First-principles data

DFT-r2SCAN gives heavily doped GaSb (F-43m) with 3.12% substitution of Ga by Ca ([Ca] = 5.5×10²⁰ cm⁻³) (ordered array of neutral impurities with 3m local symmetry, at the pure host's r2SCAN+rVV10 lattice parameters) (remark: the same calculation in HSE06 missed its lab check; another form is close in energy, and other methods may prefer it) a change from spin-orbit coupling in the optical effective mass (undoped host with as many holes in rigid bands) of 27 %.
DD-PBE0 on HSE06 geometries gives a Cd substitutional on Ga complexed with a Fe substitutional on Ga in wurtzite gallium(III) nitride (charge -1, spin 5/2, about Cs symmetry, nucleus: Ga with 4 N at 1.94 to 1.95 Å, 3.19 Å from the atom with the most spin, mean of 2 alike) a quadrupole coupling eQVzz/h of ⁶⁹Ga of -2.22 MHz and a net spin on the atom (in its Voronoi cell) of 0.009 electrons.
DFT-r2SCAN predicts that an O atom (neighbours Ga at 1.80 Å (which has 4 O), In at 2.04 Å (5 O), In at 2.32 Å (6 O); 3.34 Å from the defect) at an O vacancy holding one H (charge -1; as H on metal; the missing O was bonded to 2 In and 2 Zn; nearest metals Zn at 1.7 Å, In at 2.2 Å, Zn at 2.3 Å, In at 2.6 Å and Zn at 3.7 Å) in amorphous oxide with a metal composition of In:Ga:Zn = 3:1:1 (remark: such values missed their lab check; a learned potential made the glass; it may ionize in a larger cell; metals trap two of the electrons, and in HSE06 such forms are almost never as stable as charge +1) has a quadrupole coupling C_Q of ¹⁷O of -4.42 MHz and a field-gradient asymmetry η of 0.73.
DD-r²SCAN gives the In vacancy complexed with the O vacancy in bixbyite indium sesquioxide (space group Ia-3, #206) (at the In site with 6 O neighbors (average distance 2.19 Å), spin moment 1 μB in the +2 charge state and 0 μB in the +1 charge state) (remark: one charge is never the lowest (negative U)) a mass-weighted displacement ΔQ between the charge states (+2/+1) of 3.39 amu^½ Å and a largest displacement of an atom between the charge states (+2/+1) of 0.13 Å.
transition-state theory on RPBE//r²SCAN+rVV10 predicts that the reaction F* + H* → HF(g) (recombinative desorption) at facing atoms of two dimer rows (Si-F and Ge-H) on clean Si(001)-(2×1) apart from the reaction site (2.36 nm² simulation cell) (remark: r2SCAN+rVV10 missed its lab check on barriers; a bare dimer is flat rather than buckled in some state; a spin crossing wasn't calculated; a state with two lone dangling bonds may have a lower, spin-polarized form) has a log10 of the rate constant of crossing the barrier in s⁻¹ (400 °C) of -6.4, a log10 of the rate constant of crossing the barrier in s⁻¹ (600 °C) of -1.8, a log10 of the rate constant of crossing the barrier in s⁻¹ (800 °C) of 1.0 and a log10 of the rate constant of crossing the barrier in s⁻¹ (1000 °C) of 3.0.
DFT-r2SCAN gives an O atom (bonded to 2 In and 2 Zn; 3.10 Å from the defect) at interstitial H (charge -1; as H on metal; nearest metals In at 1.8 Å, In at 1.9 Å, In at 2.7 Å, In at 3.0 Å and Zn at 3.2 Å) in amorphous oxide with a metal composition of In:Ga:Zn = 3:2:1 (remark: such values missed their lab check; a learned potential made the glass; usually not the lowest form at this charge) a quadrupole coupling C_Q of ¹⁷O of 2.84 MHz and a field-gradient asymmetry η of 0.29.
DFT-PBEsol predicts that a perovskite cell of 8 BaZrO3 units with 1 of its barium atoms replaced by magnesium (stress-free, space group Amm2, pseudocubic axes a ≤ b ≤ c) (remark: not checked against measurements; includes local shifts around the defects) has a mean polar displacement of Zr along a of 0.000 Å, a mean polar displacement of Zr along b of 0.064 Å and a mean polar displacement of Zr along c of 0.064 Å.
DFT-r2SCAN predicts that an O atom (bonded to 3 In and 1 Ga; 3.62 Å from the defect) at interstitial H (charge -1; as H on metal; nearest metals In at 1.7 Å, In at 2.1 Å, In at 2.9 Å, Ga at 3.0 Å and In at 3.6 Å) in a-In-Ga-O (cation ratio In:Ga = 3:1) (remark: not checked against measurements; a learned potential made the glass; usually not the lowest form at this charge; includes a lasting rearrangement of the glass; without the cell's charged background, about 0.2 eV higher per unit of positive charge; with the core hole its sign may differ) has an initial-state O 1s binding-energy shift (relative to its element's mean in the defect-free film) of 0.22 eV and an initial-state O 1s binding-energy shift (relative to the same atom without the defect) of 0.19 eV.
HSE06 on r²SCAN geometries predicts that an O vacancy holding one H (charge 0; as H on metal; the missing O was bonded to 1 In, 1 Ga and 1 Zn; nearest metals In at 1.5 Å, Ga at 1.8 Å, Zn at 2.2 Å, Zn at 3.4 Å and Zn at 3.5 Å) in amorphous InGaZnO4 of low density (5.24 g/cm³) (remark: not checked against measurements; a learned potential made the glass; this form is never the stable one in HSE06) has a standard deviation of the whole ESR pattern from In, Ga and H hyperfine splittings of 102.7 mT, a standard deviation of the whole ESR pattern from In, Ga and H hyperfine splittings (without the nucleus that adds most) of 59.3 mT and a participation ratio of the spin (as a share of a cell of about 170 atoms) of 0.045.
rev-vdW-DF2 predicts that SiH3SiH2 adsorbed on Si-terminated CoSi2(111) precovered with 1.3 iPr-amd per nm² (1.49 nm² cell, iPr-amd: N,N'-diisopropylacetamidinate) (remark: this method missed its lab check on clean surfaces; a bond is so stretched that an adsorbate may be little more than its pieces; the clean surface was searched harder than the layer; the clean surface's cell may differ in width) has a change in adsorption energy from the clean surface (positive if weaker) of 0.53 eV.
PBEsol on HSE06 geometries predicts that a Bi substitutional on La in A-lanthanum(III) oxide (charge +1, spin 1/2, about C3v symmetry, nucleus: La with 7 O at 2.37 to 2.77 Å, 4.67 Å from the atom with the most spin, mean of 3 alike) (remark: this charge is never the stable one; the isotropic part lacks core polarization) has an isotropic ¹³⁹La hyperfine coupling a of 15.9 MHz and an axial ¹³⁹La hyperfine coupling b (A∥ = a + 2b) of 1.03 MHz.
DFT-r2SCAN gives an O atom (bonded to 1 Ga and 2 Zn; 3.05 Å from the defect) at an O vacancy with one H 4.0 Å away (charge -1; as H on metal; the missing O was bonded to 2 Ga and 2 Zn; the metals nearest to the vacant site are Ga at 1.3 Å, Zn at 1.8 Å, Zn at 2.1 Å, Zn at 3.2 Å and Zn at 3.4 Å) in amorphous Ga-Zn oxide (Ga:Zn = 1:1) (remark: not checked against measurements; a learned potential made the glass; metals trap two of the electrons; without the cell's charged background, about 0.2 eV higher per unit of positive charge; with the core hole its sign may differ) an initial-state O 1s binding-energy shift (relative to its element's mean in the defect-free film) of -0.49 eV and an initial-state O 1s binding-energy shift (relative to the same atom without the defect) of -0.01 eV.
HSE06 on r²SCAN+rVV10 geometries gives rock salt-type AlN:Zn,Ge (16.7% Zn, 16.7% Ge, relative to all cations) (stress-free, Al32Zn8Ge8N48 SQS supercell, one configuration) (remark: not checked against measurements) a highest filled level relative to the wurtzite phase's (aligned at the anions) of 0.05 eV and a lowest empty level relative to the wurtzite phase's (aligned at the anions) of -0.09 eV.
DFT-r2SCAN gives an O atom (bonded to 4 Zn; 3.33 Å from the defect) at interstitial H (charge +1; as a hydroxyl; nearest metals Zn at 2.4 Å, Zn at 2.5 Å, Zn at 2.6 Å, Zn at 3.2 Å and Zn at 3.2 Å) in amorphous Ga-Zn oxide (Ga:Zn = 1:2) (remark: not checked against measurements; a learned potential made the glass; without the cell's charged background, about 0.2 eV higher per unit of positive charge; with the core hole its sign may differ) an initial-state O 1s binding-energy shift (relative to its element's mean in the defect-free film) of 0.35 eV and an initial-state O 1s binding-energy shift (relative to the same atom without the defect) of -0.10 eV.
HSE06 on r²SCAN geometries gives an O atom (bonded to 3 In and 1 Zn; 3.73 Å from the defect) at interstitial H (charge +1; as a hydroxyl; nearest metals In at 2.6 Å, In at 2.6 Å, Zn at 2.7 Å, In at 2.8 Å and In at 3.3 Å) in amorphous oxide with a metal composition of In:Ga:Zn = 10:1:1 (remark: such values missed their lab check; a learned potential made the glass) a quadrupole coupling C_Q of ¹⁷O of 2.46 MHz.
ωB97M-V//ωB97X-D3(BJ) gives gaseous Ru(NH2)(CO)2 (name: amidodicarbonylruthenium) (remark: not checked against measurements) an adiabatic electron affinity of 1.85 eV.
LC-ωPBE predicts that a near-interface Si dangling bond with three Si back-bonds at HfSiO4/Si(001) (0.5 Å into the Si from interface 2, the lower (001) face of Si against HfSiO4, total charge 0, reaction: Si• + H2 → Si-H + H) (remark: one path at one site in one model; an end point may not be fully relaxed; the same calculation in HSE06 missed its lab check) has a reaction energy from separated reactants to separated products of 0.95 eV.
DFT-r2SCAN gives an O atom (bonded to 1 In and 3 Zn; 2.53 Å from the defect) at an O vacancy holding two H (charge 0; as two H on metals; the missing O was bonded to 2 In and 2 Zn; nearest metals Zn at 2.1 Å, Zn at 2.1 Å, In at 2.2 Å, In at 2.8 Å and Zn at 3.2 Å) in a-In-Zn-O (cation ratio In:Zn = 1:5) (remark: not checked against measurements; a learned potential made the glass; with the core hole its sign may differ) an initial-state O 1s binding-energy shift (relative to its element's mean in the defect-free film) of -0.34 eV and an initial-state O 1s binding-energy shift (relative to the same atom without the defect) of -0.27 eV.
DFT-r2SCAN gives C at an interstitial site near the interface between (0001)-oriented 4H-SiC and its Al2O3 overlayer (0.6 Å deep in amorphous Al2O3, counted from interface 2 (C face (000-1) of 4H-SiC), coordinated by 1 C and 1 O at charge +2, by 1 Al, 1 C and 1 O at charge -4) (remark: one site in one model; one charge is only metastable; the glass itself may hold the carrier; includes a wider rearrangement of the stack; the same calculation in HSE06 missed its lab check) a transition level above valence band of 4H-SiC (0/-1) of 2.45 eV.
r²SCAN+rVV10 + harmonic transition-state theory on rescaled r²SCAN geometries and vibrations gives diffusion of interstitial P in zirconium mononitride (space group Fm-3m, #225) (P replacing N at rest, the N atom kicked out, gas reference PH3 and H2 at 1 bar each, dilute, no compounds formed) (remark: not checked against measurements; the small cell strains the saddle, raising its energy) a log10 of the permeability in atoms/(m s) (100 °C) of -91.2, a log10 of the permeability in atoms/(m s) (400 °C) of -40.1 and a log10 of the permeability in atoms/(m s) (800 °C) of -16.3.
DFT-HSE06 gives N on O's site next to Si on Zr's site in monoclinic ZrO2 (space group P21/c) (in its lowest form at each charge) (remark: the supercell may bias an open shell's anisotropy; not checked against measurements) a change in formation energy at a hydrostatic volume change of +1.5% (charge +2, Fermi level at the valence band top) of -82 meV, a change in formation energy at -2% biaxial strain in the (001) plane (charge +2, Fermi level at the valence band top) of -316 meV and a change in formation energy at -1% strain under uniaxial stress along [100] (charge +2, Fermi level at the valence band top) of -63 meV.
DFT-r2SCAN gives a Cr substitutional on Mg in magnesia (space group Fm-3m, #225) (total magnetic moment 2 μB for q = +2 and 3 μB for q = +1) (remark: this method missed its lab check) a transition level above valence band (+2/+1) of 0.18 eV and a transition level below conduction band (+2/+1) of 5.51 eV.
RPBE//rev-vdW-DF2 predicts that Cl transfer from adsorbed SiH2Cl2 to the surface, leaving adsorbed SiH2Cl, on Si-terminated C54-TiSi2(111) already bearing 4.4 CH3CH(CH3)O per square nanometer (periodic surface cell of 1.36 square nanometres) (remark: the layer has a lower arrangement that the search missed; the surface itself rearranges; counts from the reactant's rearranged layer; the top may be too high, as its layer is in a higher form than the reactant's; the search may have missed a lower arrangement of the layer; getting through the layer probably has a higher barrier; it binds differently on the clean surface; the clean surface's value is doubtful) has an energy of the transition state less that on the clean surface, both relative to the gas of 1.99 eV.
r²SCAN+rVV10 gives the reaction Si-Si + H2 → Si-H + H-Si of one molecule with one Si-Si bond in silicon-rich amorphous SiN:H containing 13 at.% hydrogen (modeled as Si52N56H16) (at one 2.43 Å bond picked as typical, with the attacked Si bonded to 1 H, 2 N and 1 Si, and the leaving Si to 3 N and 1 Si at angles of 91°, 98° and 145° to the bond, with the molecule beside it, before it reacts) (remark: the glass is a bond-switching model) a distance from the attacked Si to the leaving Si of 2.43 Å, a distance from the attacked Si to the molecule's attacking H of 3.14 Å, a distance from the molecule's attacking H to the transferred H of 0.75 Å and a distance from the leaving Si to the transferred H of 3.79 Å.